First-principles data

Y6Rh2AuTe3 (#12) | r2SCAN+rVV10 | first-neighbor distance r(Y–Rh) 2.78 Å | first-neighbor distance r(Y–Au) 2.93 Å | first-neighbor distance r(Y–Te) 3.09 Å
scandium monogermanide (#63) | r2SCAN meta-GGA | imaginary part of the interband dielectric function at 3 eV 15 | imaginary part of the interband dielectric function at 5 eV 12
AgBiP2O7 (P21/c) | r2SCAN + spin-orbit coupling | valence-band spin splitting Δv 0.00 meV | valence-band spin-splitting constant 0.00 eV Å | conduction band spin-splitting energy 0.00 meV | conduction-band spin-splitting constant α 0.00 eV Å
Heusler MgNi2In (#225) | r2SCAN meta-GGA | 3d orbital population per Ni atom (occupied states) 9.0 | centre of gravity of the occupied Ni 3d states with respect to the Fermi energy -1.67 eV | 5s orbital population per In atom (occupied states) 1.4 | centre of gravity of the occupied In 5s states with respect to the Fermi energy -6.58 eV | 5p orbital population per In atom (occupied states) 3.0 | centre of gravity of the occupied In 5p states with respect to the Fermi energy -3.40 eV